formula; symmetry; system; observed; theory; result
Li₂CoS₂; No. 24; -; -; DFT-PBEsol; density 2.86 g/cm³
CoCr₄VS₈; No. 10; -; -; DFT-r2SCAN; "density 4.11 g/cm³; energy above competing phases 31 meV/atom; cohesive energy 4.37 eV/atom"
Yb₂Al₄O; No. 187; -; -; DFT-r2SCAN; "density 5.91 g/cm³; energy above competing phases 155 meV/atom; cohesive energy 4.07 eV/atom; states at Fermi level 0.38 per eV per atom"
PbSb2O6-type CaSb₂O₆; -; -; -; r2SCAN+rVV10; "density 5.30 g/cm³; energy above competing phases -65 meV/atom; cohesive energy 4.90 eV/atom"
Al(OH)₃; No. 161; nonmagnetic calculation; Al(OH)3 (phase not stated): density 2.34 g/cm³ (powder); r2SCAN+U+rVV10; density 2.74 g/cm³
La₃Cu₄Pb₄; No. 71; -; -; DFT-r2SCAN; "density 9.45 g/cm³; energy above competing phases 51 meV/atom; cohesive energy 3.95 eV/atom; states at Fermi level 0.27 per eV per atom"
TlBi₂O₆; No. 136; -; -; DFT-r2SCAN; "density 9.11 g/cm³; energy above competing phases 37 meV/atom; cohesive energy 3.55 eV/atom; states at Fermi level 0.15 per eV per atom"
RbLuSe₂; No. 166; -; -; r2SCAN+rVV10; "density 6.01 g/cm³; energy above competing phases -187 meV/atom; cohesive energy 4.68 eV/atom"
BaCdSb₂; No. 139; -; density 6.56 g/cm³ (SrZnBi2 type, single crystal, X-ray density, X-ray diffraction); HSEsol; "density 6.64 g/cm³; energy above competing phases 12 meV/atom"
Ta₄Nb₂N₃; No. 12; -; -; DFT-r2SCAN; "density 13.16 g/cm³; energy above competing phases -4 meV/atom; cohesive energy 7.61 eV/atom; states at Fermi level 0.34 per eV per atom"
MgIn₂SnSb₄; No. 82; -; -; DFT-r2SCAN; "density 5.11 g/cm³; energy above competing phases 5 meV/atom"
ordered Zr₀.₅Ti₀.₅C; No. 227; -; -; DFT-r2SCAN; "density 5.83 g/cm³; energy above competing phases 65 meV/atom; cohesive energy 7.33 eV/atom; states at Fermi level 0.13 per eV per atom"
Mg₂Hg₂SF₆; No. 227; -; -; DFT-r2SCAN; "density 6.45 g/cm³; energy above competing phases -18 meV/atom; cohesive energy 3.76 eV/atom"
RbOH·2H₂O; No. 99; -; -; r2SCAN+rVV10; "density 2.69 g/cm³; energy above competing phases -11 meV/atom; cohesive energy 3.60 eV/atom"
LaOsSi; P4/nmm; -; -; DFT-r2SCAN; "density 9.08 g/cm³; energy above competing phases -45 meV/atom; cohesive energy 6.28 eV/atom; states at Fermi level 0.72 per eV per atom"
CdSeO₄; No. 63; -; -; r2SCAN+rVV10; "density 5.07 g/cm³; energy above competing phases -30 meV/atom; cohesive energy 3.60 eV/atom"